DFT results

Q: What does RPBE//r²SCAN+rVV10 give for the reaction O-H* + SiMe3(NC4H8) → O-SiMe3* + pyrrolidine (first ligand exchange) on hydroxylated α-cristobalite SiO2(101) with 4.9 single silanols per nm² (1.63 nm² cell) (remark: not checked against measurements; includes a rearrangement after desorption; the by-product is still bonded)?
A: The desorption energy E_des (gaseous product) is -1.38 eV.